DFT results

1. amorphous AlF3 (a-AlF3), reaction Al* + 3 F* + SiH4(g) → Al vacancy + AlHF2(g) + SiH3F(g) at a top Al atom (originally bonded to 5 F), 1.39 nm² cell: RPBE//r²SCAN+rVV10 (remark: r2SCAN+rVV10 missed its lab check on which materials etch; one site of one small amorphous model) ΔE_overall per atom removed 2.88 eV
2. NiCl2 (bulk) (R-3m), etch reaction NiCl2(s) + 2 CNCH3(g) → NiCl2(CNCH3)2(g): r²SCAN+rVV10 (remark: another spin state is close in energy) ΔE_overall per atom removed -0.22 eV
3. β-ZrF4 (100) facet, reaction Zr* + 4 F* + HBr(g) → Zr vacancy + ZrF3Br(g) + HF(g) at a top Zr atom (originally bonded to 6 F), 1.54 nm² cell: HSE06-D3(BJ)//r²SCAN+rVV10 (remark: r2SCAN+rVV10 missed its lab check on which materials etch) ΔE_overall per atom removed 3.22 eV
4. SnF4(001), reaction Sn* + 4 F* + 4 Al(CH3)3(g) → Sn vacancy + Sn(CH3)4(g) + 4 AlF(CH3)2(g) at a top Sn atom (originally bonded to 6 F), 1.65 nm² cell: HSE06-D3(BJ)//r²SCAN+rVV10 (remark: r2SCAN+rVV10 missed its lab check on which materials etch) ΔE_overall per atom removed -1.40 eV